Computed values

- TiN (space group Fm-3m), Co on N's site: r²SCAN (remark: not checked against measurements) solution energy of Co relative to bulk Co and N$_{2}$ 6.15 eV
- amorphous InGaZnO4 (cooled at 270 K/ps), Zn atom (bonded to 4 O; 2.51 Å from the defect) at interstitial H (charge -1; as a hydroxyl; nearest metals Zn at 2.4 Å, Zn at 2.5 Å, Ga at 2.5 Å, Zn at 2.9 Å and Zn at 3.1 Å): r²SCAN (remark: such values missed their lab check; a learned potential made the glass; metals trap two of the electrons, and in HSE06 such forms are almost never as stable as charge +1) ⁶⁷Zn quadrupole coupling constant (C_Q) 20.2 MHz, η (EFG) 0.63
- a free-standing (11-20) film of 6 cation layers cut from α (corundum, R-3c) Ga2O3, indexed on a 5.0 × 5.0 × 13.4 Å cell, bare: r2SCAN+rVV10 (remark: not checked against measurements) surface stress component parallel to the 5.33 Å lattice vector (positive = tensile) 1.43 N/m, surface stress perpendicular to the 5.33 Å cell edge (tensile positive) 3.86 N/m, magnitude of the surface shear stress along the 5.33 Å cell edge 1.15 N/m
- bare Ge(111), with adatoms and rest atoms (2×2), surface Ge atom (bonded to 4 Ge; 2.0 Å below the surface's top heavy atom; one of 9 alike): PBEsol ΔSCF on r2SCAN+rVV10 geometries (remark: the real surface's full reconstruction is left out; a 3p hole stands in for the 3d one) E$_{B}$(Ge 3d5/2) (E$_{vac}$ = 0, calibrated to one experimental line) 33.69 eV, Ge 3d5/2 core-level shift with respect to the substrate line -0.17 eV
- ordered Hf$_{0.5}$Zr$_{0.5}$O$_{2}$ (space group Pc), $\mathrm{N_{O}}$-$\mathrm{F_{O}}$ associate, chemically ordered alloy, most stable configuration at every charge state: HSE (remark: not checked against measurements) relaxation volume in charge state 0 2.2 Å3, formation energy sensitivity to equibiaxial tensile strain in the (001) plane for the defect with charge 0, ∂E$_{form}$/∂ε -25 meV/%, strain derivative of the defect formation energy under uniaxial tension along [100], charge state 0 1 meV/%
- sapphire (aluminum(III) oxide), $\mathrm{O_{i}}$-$\mathrm{H_{i}}$ associate, charge 0, spin 1/2, about C1 symmetry, nucleus: O with 1 H at 1.00 Å and 2 Al at 1.82 to 1.95 Å, part of the defect, 1.86 Å from the atom with the most spin: r2SCAN on HSE06 geometries (remark: this charge is never the stable one) ¹⁷O NQCC -3.19 MHz, Voronoi spin population of the atom 0.342 electrons
- Ru self-diffusion in bulk Ru: rev-vdW-DF2 (remark: the same calculation in r2SCAN missed its lab check) migration barrier of the Ru vacancy 2.32 eV, migration barrier of the Ru self-interstitial 0.18 eV
- clean W(110), triethylaluminium adsorbed on a full inhibitor layer of (dimethylamino)trimethylsilane (bound by SiMe3(NMe2) → SiC5H14N* + ½ H2; 2.0 per nm²), less one molecule per cell,, slab cell with a surface area of 1.48 nm²: transition-state theory on rev-vdW-DF2//r2SCAN+rVV10 (remark: not checked against measurements; with estimated vibrations) Arrhenius E$_{a}$ for molecular desorption at 250 °C 2.29 eV, common logarithm of k$_{des}$ in s⁻¹ for the molecularly adsorbed species leaving intact at 150 °C -6.8, common logarithm of k$_{des}$ in s⁻¹ for the molecularly adsorbed species leaving intact at 250 °C -1.6, common logarithm of k$_{des}$ in s⁻¹ for the molecularly adsorbed species leaving intact at 350 °C 1.9
- acid dissociation [Cu(C$_{3}$H$_{4}$N$_{2}$)(H$_{2}$O)$_{4}$]²⁺ ⇌ [Cu(C$_{3}$H$_{4}$N$_{2}$)(OH)(H$_{2}$O)$_{3}$]⁺ + H⁺ in water, ligand, in any protonation state: imidazole: LC-ωPBE-D3(BJ)/SMD//B3LYP-D4 with no outer waters and a literature proton hydration energy (remark: the same calculation in ωB97M-V/SMD missed its lab check; the method's mean absolute error on like measurements is 4.1 log units) pKa value at 25 °C 6.8
- monoclinic (P21/c) ZrO2 with N on 3.12% of the anion sites and H on 3.12% of the anion sites, no applied stress or strain, modeled with a Zr$_{32}$O$_{60}$N$_{2}$H$_{2}$ cell: HSE (remark: not checked against measurements) shortest cell edge in the pseudocubic setting 5.158 Å, second-longest pseudocubic lattice parameter 5.194 Å, longest cell edge in the pseudocubic setting 5.321 Å
- (110) surface of silicon with every outermost atom terminated by a single hydrogen atom, etch step (*Si)(*SiH)2SiF + HF(g) + HF(g) → (*SiH)2SiF2 + *SiH + HF(g) (HF breaking the Si-Si back bond, with a second HF as the proton's relay), 1.25 nm² slab model: HSE06-D3(BJ)//r2SCAN+rVV10 (remark: not checked against measurements) total adsorption energy of the two co-adsorbed reactants (negative for exothermic adsorption) -0.66 eV, ΣE(isolated products) − ΣE(isolated reactants) -0.79 eV, E(adsorbed products) − E(separated reactants) -1.02 eV, desorption energy E$_{des}$ of the volatile product 0.23 eV
- B2 IrAl (space group Pm-3m): optB88-vdW (V − V$_{rev}$-vdW-DF2)/V$_{rev}$-vdW-DF2 for the relaxed structures 1.0 %
- amorphous SiO$_{2}$ with 4.1 OH/nm², reaction [C4H9O3P]H* + Hf(OtBu)4 → [C4H9O3P]Hf(OtBu)3* + tBuOH (Hf(OtBu)4 = tetrakis(tert-butoxo)hafnium) at a full inhibitor layer of butylphosphonic acid (bound by BuPO3H2 + OH* → PC4H10O3* + H2O; 3.4 per nm²), 1.45 nm² slab cell, gas phase at 10 Pa: transition-state theory on optB88-vdW//r2SCAN+rVV10 (remark: not checked against measurements; from a constrained structure, not a true saddle; one patch of a glass that a learned potential made; the slab has a lower form; the top may be a constrained point on the way into the layer; with estimated vibrations) log10 γ (γ = reaction probability per collision) at 250 °C -4.0
- amorphous HfO$_{2}$ with 6.7 OH/nm², methoxo(methyl)bis(methylcyclopentadienyl)hafnium adsorbed on a full inhibitor layer of (dimethylamino)trimethylsilane (bound by SiMe3(NMe2) + H* → SiC3H9* + C2H7N; 2.5 per nm²), slab cell with a surface area of 1.19 nm²: transition-state theory on HSE06-D3(BJ)//r2SCAN+rVV10 (remark: not checked against measurements; one patch of a glass that a learned potential made; with estimated vibrations) Arrhenius E$_{a}$ for molecular desorption at 250 °C 0.82 eV, common logarithm of k$_{des}$ in s⁻¹ for the molecularly adsorbed species leaving intact at 150 °C 9.0, common logarithm of k$_{des}$ in s⁻¹ for the molecularly adsorbed species leaving intact at 250 °C 10.8, common logarithm of k$_{des}$ in s⁻¹ for the molecularly adsorbed species leaving intact at 350 °C 12.1
- gas-phase reaction Ni(dmap)2 → Ni(dmap) + dmap, dmap: 1-dimethylamino-2-propoxo: a collision-limit estimate on CCSD(T)//PBE0-D3(BJ) (remark: not checked against measurements; a ground state's spin is unsure; the program warned about an electronic state) upper limit of log10 k∞ (k∞ in s⁻¹) at 200 °C -31.2, upper limit of log10 k∞ (k∞ in s⁻¹) at 300 °C -21.8, upper limit of log10 k∞ (k∞ in s⁻¹) at 400 °C -15.2
- Pnma Rh2Si(010) under a thin melt-quenched Al2O3 layer, layer of 50 atoms per nm², mean of 2 samples, 80 Å² surface cell: LAK + Boltzmann transport (remark: the same calculation in r2SCAN missed its lab check on pure metals; a learned potential made the layer; a wider cell would probably scatter more) surface diffuseness 1 − p (0 = fully specular) 0.687, dρ/d(1/t) per surface in the thick-film limit, averaged over transport directions 16.47 μΩ cm nm, excess resistivity × film thickness per surface, thick-film limit, for current flow along [100] 21.87 μΩ cm nm, excess resistivity × film thickness per surface, thick-film limit, for current flow along [001] 11.06 μΩ cm nm